Computed values

| Compound | Space group | System | observed | Theory | Result |
|---|---|---|---|---|---|
| Zn2ZrTiO6 | C2/m | +2% biaxial strain in the (001) plane | - | rigid-ion Morse (force field) | E(ε) − E(0) 7.974 meV atom⁻¹; average in-plane stress (tensile positive) 5.075 GPa |
| bcc elemental iron | Im-3m | - | ordered moment 2.22 μB (bcc, for Fe, polarised neutron diffraction) | WC | electronic DOS in a window of about ±0.2 eV centered on the Fermi energy 0.952 states/eV per atom; average band velocity magnitude at EF 4.206 10⁵ m/s; spin polarization near EF 43.29 %; highest spin magnetic moment among all atomic sites 2.094 μ_B |